Computed values

| formula | case | method | remark | result |
|---|---|---|---|---|
| dangling bond on a Ge atom bound to three Si atoms in the vicinity of the unstrained Si₀.₇₅Ge₀.₂₅(001)–SiO₂ interface | d_int = 0.6 Å (in Si₀.₇₅Ge₀.₂₅, from interface #2) | HSE06 | one site in one model; this method failed its lab check on Si and SiC | ε(0/-1) − E_VBM, Si₀.₇₅Ge₀.₂₅ 0.32 eV; Ec − E(0/-1), Si₀.₇₅Ge₀.₂₅ 0.69 eV; (0/-1) charge transition level above the VBM of amorphous SiO₂ 4.35 eV; separation between the amorphous SiO₂ conduction-band edge and the 0/-1 trap level, EC − Et 3.12 eV |
| complex of S with a Si dangling bond (back-bond atoms: Ge, O, Si) near the interface of HfO₂/SiO₂ on Si₀.₇₅Ge₀.₂₅(001) held at the in-plane lattice constant of Si | 0.6 Å deep in Si₀.₇₅Ge₀.₂₅, from interface 1 at its top (001) face bordering SiO₂ | HSE06 | one site in one model; a metastable level; a lower structure may be missing; the passivant also bonds to other atoms; the defect moves or rebonds away from this site; this method missed its lab check | ε(+1/0) − E_VBM, Si₀.₇₅Ge₀.₂₅ 0.38 eV |
| a Ge vacancy near the interface of pseudomorphic Si0.75Ge0.25 on Si(001) | 7.6 Å into the Si0.75Ge0.25 from interface 1, at a site bonded to 2 Ge + 2 Si | HISS | one site in one model; a nearby site is lower; a lower state of another sort isn't counted; the same calculation in HSE06 missed its lab check | ε(-1/-2) − E_VBM, Si₀.₇₅Ge₀.₂₅ 0.88 eV |